Calculated properties

ωB97X-D3(BJ) run on gaseous [CuCl]2, name: copper monochloride dimer finished: Hirshfeld charge on each Cu atom = 0.33 e, Hirshfeld charge on each Cl atom = -0.33 e